Simulation summary

HSE06 predicts that CaCe<sub>3</sub>Se<sub>4</sub> (space group Cmmm) has a magnetic moment of 0.42 μB per atom.